Computed values

We ran LAK on r2SCAN geometries on an H atom (neighbours Zn at 1.61 Å (which has 3 O), Ga at 1.90 Å (5 O); nearest O at 2.55 and 2.55 Å) at an O vacancy holding one H (charge -1; as H on metal; the missing O was bonded to 1 In, 1 Ga and 1 Zn; nearest metals In at 1.6 Å, Ga at 1.7 Å, Zn at 2.5 Å, Zn at 2.7 Å and Ga at 3.7 Å) in amorphous InGaZnO4 (remark: such values missed their lab check, which had only other elements; a learned potential made the glass; metals trap two of the electrons, and in HSE06 such forms are almost never as stable as charge +1) and found that its quadrupole coupling C_Q of ²H is 0.063 MHz and its field-gradient asymmetry η is 0.32.